First-principles data

orthorhombic FeWCoNi [Cmme] was studied in DFT (PBEsol), where its average distance from Fe to its 12 nearest neighbors equals 2.534 Å.
Within DFT (PBEsol), MnFePtNi9 [Amm2] is found to have an average distance from Fe to its 12 nearest neighbors of 2.477 Å.